ZrNbN2 (11-20) (space group P-6m2), 7.6 Å film | AM05 | WF: 3.23 eV
LiMnAs (space group P4/nmm), neutral lithium-on-arsenic antisite defect, 24-atom cell | DFT-PBEsol | mean outward displacement of first-shell atoms from the defect site: 0.040 angstrom | maximum displacement of a host atom from its unrelaxed position: 0.186 angstrom
ScInN2 (space group C2/m) | DFT-PBEsol | lattice parameter along the a axis: 10.70 angstrom | b: 3.236 angstrom | length of lattice vector c: 5.573 angstrom | calculated density: 6.546 g/cc | mean nearest-neighbour (NN) spacing: 2.255 angstrom | β (conventional cell): 99.21 degrees
SrCdF4 (11-20) (space group R-3m), 7.9 Å film | HSE06@PBE | theoretical direct gap Eg,dir: 6.422 eV